Calculated properties

We ran DFT-HSE06 on ordered FeSi$_{0.5}$Ge$_{0.5}$ (space group P2$_1$, #4) (remark: doubtful: it includes the strain energy of another functional's geometry) and found that its energy of mixing from FeSi and FeGe in the P213 structure is 36.87 meV/atom.